First-principles data

Crystal  System  Theory  Remark  Result
the reaction CH3CCH2* → CH3CCH* + H* on Al-terminated Al3Ti(110)  -  harmonic transition-state theory on rev-vdW-DF2  this method missed its lab check on barriers  log10 of the forward rate constant in s⁻¹ at 200 °C 9.2; log10 of the forward rate constant in s⁻¹ at 300 °C 9.8; log10 of the forward rate constant in s⁻¹ at 400 °C 10.2; log10 of the reverse rate coefficient in s⁻¹ per surface site at 300 °C, for unit coverages of the reacting species 7.4
dissociation of adsorbed MoONCl into adsorbed MoOCl and N on Mo/N-terminated β-Mo$_{2}$N(001)  -  harmonic transition-state theory on rev-vdW-DF2  this method missed its lab check on barriers  log10 of the forward rate constant in s⁻¹ at 200 °C -0.4; log10 of the forward rate constant in s⁻¹ at 300 °C 1.9; log10 of the forward rate constant in s⁻¹ at 400 °C 3.6; log10 of the reverse rate coefficient in s⁻¹ per surface site at 300 °C, for unit coverages of the reacting species -0.7
the reaction RhO(acac)* → Rh(acac)* + O* on Rh(211)  acac: acetylacetonate  harmonic transition-state theory on RPBE//rev-vdW-DF2  -  log10 of the forward rate constant in s⁻¹ at 200 °C 9.1; log10 of the forward rate constant in s⁻¹ at 300 °C 9.8; log10 of the forward rate constant in s⁻¹ at 400 °C 10.3; log10 of the reverse rate coefficient in s⁻¹ per surface site at 300 °C, for unit coverages of the reacting species 8.5
surface reaction NiCl$_{2}$(ads) + Al(ads) → AlCl(ads) + NiCl(ads) on Al/Ni-terminated NiAl(110)  -  harmonic transition-state theory on rev-vdW-DF2  this method missed its lab check on barriers; a lower minimum lies just before the saddle  log10 of the forward rate constant in s⁻¹ at 200 °C, per site at unit coverages 11.6; log10 of the forward rate constant in s⁻¹ at 300 °C, per site at unit coverages 11.8; log10 of the forward rate constant in s⁻¹ at 400 °C, per site at unit coverages 11.9
dissociation of adsorbed MoF into adsorbed Mo and F on Si-terminated Mo$_{3}$Si(110)  -  harmonic transition-state theory on rev-vdW-DF2  this method missed its lab check on barriers; the saddle has no imaginary mode on a rigid slab; an earlier saddle may be higher  log10 of the forward rate constant in s⁻¹ at 200 °C 0.5; log10 of the forward rate constant in s⁻¹ at 300 °C 2.5; log10 of the forward rate constant in s⁻¹ at 400 °C 3.9; log10 of the reverse rate coefficient in s⁻¹ per surface site at 300 °C, for unit coverages of the reacting species 6.9
CH$_{3}$C(CH)CH$_{2}$* + O* → CH$_{3}$C(CH)CH* + OH* on Mo(321)  -  harmonic transition-state theory on RPBE//rev-vdW-DF2  -  log10 of the forward rate constant in s⁻¹ at 200 °C, per site at unit coverages 0.2; log10 of the forward rate constant in s⁻¹ at 300 °C, per site at unit coverages 2.4; log10 of the forward rate constant in s⁻¹ at 400 °C, per site at unit coverages 4.0; log10 of the reverse rate coefficient in s⁻¹ per surface site at 300 °C, for unit coverages of the reacting species 2.7
Si$_{3}$H$_{8}$* → SiH$_{3}$SiH$_{2}$SiH$_{2}$* + H* on Si-precovered Ni/Si-terminated NiSi(111) (2.6 Si/nm²)  1.16 nm² cell  harmonic transition-state theory on rev-vdW-DF2  this method missed its lab check on clean surfaces' barriers  log10 of the forward rate constant in s⁻¹ at 200 °C 7.7; log10 of the forward rate constant in s⁻¹ at 300 °C 8.4; log10 of the forward rate constant in s⁻¹ at 400 °C 8.8; log10 of the reverse rate coefficient in s⁻¹ per surface site at 300 °C, for unit coverages of the reacting species 2.2; log10 of the reactive sticking coefficient at 300 °C -3.7
*Ru(CH$_{2}$CHCHCH$_{2}$) → *Ru + *CH$_{2}$CHCHCH$_{2}$ on Ru(10$\bar{1}$5)  -  harmonic transition-state theory on r²SCAN+rVV10//rev-vdW-DF2  the same calculation in rev-vdW-DF2 missed its lab check on barriers  log10 of the forward rate constant in s⁻¹ at 200 °C 3.0; log10 of the forward rate constant in s⁻¹ at 300 °C 4.8; log10 of the forward rate constant in s⁻¹ at 400 °C 6.0; log10 of the reverse rate coefficient in s⁻¹ per surface site at 300 °C, for unit coverages of the reacting species 3.7
the reaction Si3H8* + Cl* → SiH3SiH2SiH2* + HCl* on Si-terminated MnP-type RhSi(011) (axes b < a < c)  -  harmonic transition-state theory on optB88-vdW//rev-vdW-DF2  the same calculation in rev-vdW-DF2 missed its lab check on barriers; only an estimate, as no saddle converged  log10 of the forward rate constant in s⁻¹ at 200 °C, per site at unit coverages 2.0; log10 of the forward rate constant in s⁻¹ at 300 °C, per site at unit coverages 4.2; log10 of the forward rate constant in s⁻¹ at 400 °C, per site at unit coverages 5.7; log10 of the reverse rate coefficient in s⁻¹ per surface site at 300 °C, for unit coverages of the reacting species 5.2
the reaction SiBrCl3* → SiBrCl2* + Cl* on Si-terminated tetragonal WSi2(112)  -  harmonic transition-state theory on r²SCAN+rVV10//rev-vdW-DF2  the same calculation in rev-vdW-DF2 missed its lab check on barriers; a lower path, on which other bonds change too, may exist  log10 of the forward rate constant in s⁻¹ at 200 °C 4.8; log10 of the forward rate constant in s⁻¹ at 300 °C 6.4; log10 of the forward rate constant in s⁻¹ at 400 °C 7.4; log10 of the reverse rate coefficient in s⁻¹ per surface site at 300 °C, for unit coverages of the reacting species -8.4; log10 of the reactive sticking coefficient at 300 °C -6.5
Al–Cl bond cleavage (Al(N(CH$_{3}$)$_{2}$)2Cl* → Al(N(CH$_{3}$)$_{2}$)2* + Cl*) on the Al/Sc termination of Al$_{3}$Sc(111)  -  harmonic transition-state theory on optB88-vdW//rev-vdW-DF2  the same calculation in rev-vdW-DF2 missed its lab check on barriers  log10 of the forward rate constant in s⁻¹ at 200 °C 9.1; log10 of the forward rate constant in s⁻¹ at 300 °C 10.0; log10 of the forward rate constant in s⁻¹ at 400 °C 10.6; log10 of the reverse rate coefficient in s⁻¹ per surface site at 300 °C, for unit coverages of the reacting species 8.9; log10 of the reactive sticking coefficient at 300 °C 0.0
the reaction CH3I* → CH3* + I* on Ru/Si-terminated CsCl-type RuSi(110)  -  harmonic transition-state theory on RPBE//rev-vdW-DF2  -  log10 of the forward rate constant in s⁻¹ at 200 °C 1.8; log10 of the forward rate constant in s⁻¹ at 300 °C 3.7; log10 of the forward rate constant in s⁻¹ at 400 °C 5.0; log10 of the reverse rate coefficient in s⁻¹ per surface site at 300 °C, for unit coverages of the reacting species -2.2; log10 of the reactive sticking coefficient at 300 °C -10.8
surface reaction CH$_{4}$_ads → CH$_{3}$_ads + H_ads on HfN(100), Hf/N termination  -  harmonic transition-state theory on rev-vdW-DF2  this method missed its lab check on barriers; the program warned about an electronic state  log10 of the forward rate constant in s⁻¹ at 200 °C -0.7; log10 of the forward rate constant in s⁻¹ at 300 °C 1.4; log10 of the forward rate constant in s⁻¹ at 400 °C 3.0; log10 of the reverse rate coefficient in s⁻¹ per surface site at 300 °C, for unit coverages of the reacting species -0.9
the reaction SiH2Cl* → SiHCl* + H* on Ir(111)  -  harmonic transition-state theory on RPBE//rev-vdW-DF2  the saddle is mainly another motion than the bond's breaking  log10 of the forward rate constant in s⁻¹ at 200 °C 11.6; log10 of the forward rate constant in s⁻¹ at 300 °C 11.7; log10 of the forward rate constant in s⁻¹ at 400 °C 11.8; log10 of the reverse rate coefficient in s⁻¹ per surface site at 300 °C, for unit coverages of the reacting species 4.0
CH$_{3}$O* dissociation into CH$_{3}$* + O* on ScSi(010) (Sc/Si termination, c < a < b setting)  -  harmonic transition-state theory on r²SCAN+rVV10//rev-vdW-DF2  the same calculation in rev-vdW-DF2 missed its lab check on barriers  log10 of the forward rate constant in s⁻¹ at 200 °C -3.8; log10 of the forward rate constant in s⁻¹ at 300 °C -0.7; log10 of the forward rate constant in s⁻¹ at 400 °C 1.4
the reaction Ni(dmap)* → Ni(CH3N(CH2)CH2CH(CH3)O)* + H* on Ni(111)  dmap: 1-dimethylamino-2-propoxide  harmonic transition-state theory on rev-vdW-DF2  this method missed its lab check on barriers  log10 of the forward rate constant in s⁻¹ at 200 °C 1.3; log10 of the forward rate constant in s⁻¹ at 300 °C 3.3; log10 of the forward rate constant in s⁻¹ at 400 °C 4.6; log10 of the reverse rate coefficient in s⁻¹ per surface site at 300 °C, for unit coverages of the reacting species 2.8
reaction AlH(Cp)* → AlH* + (Cp)* on Al-terminated θ-CuAl2(001)  -  harmonic transition-state theory on rev-vdW-DF2  this method missed its lab check on barriers  log10 of the forward rate constant in s⁻¹ at 200 °C 9.7; log10 of the forward rate constant in s⁻¹ at 300 °C 10.1; log10 of the forward rate constant in s⁻¹ at 400 °C 10.5; log10 of the reverse rate coefficient in s⁻¹ per surface site at 300 °C, for unit coverages of the reacting species 8.6
reaction Ta((CH3)3CN)(N(CH3)2)3(NH2)* → Ta((CH3)3CN)(N(CH3)2)2(NH2)* + N(CH3)2* on N-terminated ε-TaN(10-11)  -  harmonic transition-state theory on r²SCAN+rVV10//rev-vdW-DF2  the same calculation in rev-vdW-DF2 missed its lab check on barriers  log10 of the forward rate constant in s⁻¹ at 200 °C 4.4; log10 of the forward rate constant in s⁻¹ at 300 °C 5.7; log10 of the forward rate constant in s⁻¹ at 400 °C 6.7; log10 of the reverse rate coefficient in s⁻¹ per surface site at 300 °C, for unit coverages of the reacting species -7.9
SiF$_{2}$CH$_{3}$* → CH$_{3}$* + SiF$_{2}$* on Si-terminated Mo$_{5}$Si$_{3}$(110)  -  harmonic transition-state theory on optB88-vdW//rev-vdW-DF2  the same calculation in rev-vdW-DF2 missed its lab check on barriers  log10 of the forward rate constant in s⁻¹ at 200 °C 0.1; log10 of the forward rate constant in s⁻¹ at 300 °C 2.3; log10 of the forward rate constant in s⁻¹ at 400 °C 3.8; log10 of the reverse rate coefficient in s⁻¹ per surface site at 300 °C, for unit coverages of the reacting species 2.6
the reaction Hf(N(CH3)2)* → Hf* + N(CH3)2* on Si-terminated HfSi(210) (axes b < c < a)  -  harmonic transition-state theory on rev-vdW-DF2  this method missed its lab check on barriers  log10 of the forward rate constant in s⁻¹ at 200 °C -3.1; log10 of the forward rate constant in s⁻¹ at 300 °C -0.2; log10 of the forward rate constant in s⁻¹ at 400 °C 1.8; log10 of the reverse rate coefficient in s⁻¹ per surface site at 300 °C, for unit coverages of the reacting species 8.0
CH$_{3}$CHC(CH)CHCHCH* → CHCHCHCCH* + CH$_{3}$CH* on Si-terminated CoSi$_{2}$(111)  -  harmonic transition-state theory on r²SCAN+rVV10//rev-vdW-DF2  the same calculation in rev-vdW-DF2 missed its lab check on barriers  log10 of the forward rate constant in s⁻¹ at 200 °C 4.7; log10 of the forward rate constant in s⁻¹ at 300 °C 6.2; log10 of the forward rate constant in s⁻¹ at 400 °C 7.3; log10 of the reverse rate coefficient in s⁻¹ per surface site at 300 °C, for unit coverages of the reacting species 4.7
CH$_{2}$C(O)O(a) → CH$_{2}$(a) + CO$_{2}$(a) on the cobalt (0001) surface  -  harmonic transition-state theory on rev-vdW-DF2  this method missed its lab check on barriers  log10 of the forward rate constant in s⁻¹ at 200 °C 6.7; log10 of the forward rate constant in s⁻¹ at 300 °C 7.9; log10 of the forward rate constant in s⁻¹ at 400 °C 8.7; log10 of the reverse rate coefficient in s⁻¹ per surface site at 300 °C, for unit coverages of the reacting species 7.2
the reaction Ni(Me-amd)2* → Ni(Me-amd)* + Me-amd* on Ni-terminated δ-Ni2Si(100) (axes b < a < c) precovered with 6.4 CH3 per nm²  1.57 nm² cell, Me-amd: N,N'-dimethylacetamidinate  harmonic transition-state theory on rev-vdW-DF2  this method missed its lab check on clean surfaces' barriers; the surface itself rearranges; the layer rearranges into a higher form than its reference, and a lower one may exist; the barrier may be too high, as the path starts above the reactants' lowest state; the saddle has no imaginary mode on a rigid slab; DFT didn't follow the whole path; the saddle is mainly another motion than the bond's breaking; may be too fast, as any rise to the separated fragments isn't counted  log10 of the forward rate constant in s⁻¹ at 200 °C 4.1; log10 of the forward rate constant in s⁻¹ at 300 °C 5.5; log10 of the forward rate constant in s⁻¹ at 400 °C 6.5
CH$_{3}$C(CH$_{2}$)O(a) → CH$_{3}$CO(a) + CH$_{2}$(a) on the copper (111) surface  -  harmonic transition-state theory on rev-vdW-DF2  this method missed its lab check on barriers  log10 of the forward rate constant in s⁻¹ at 200 °C -3.1; log10 of the forward rate constant in s⁻¹ at 300 °C -0.3; log10 of the forward rate constant in s⁻¹ at 400 °C 1.7; log10 of the reverse rate coefficient in s⁻¹ per surface site at 300 °C, for unit coverages of the reacting species 10.9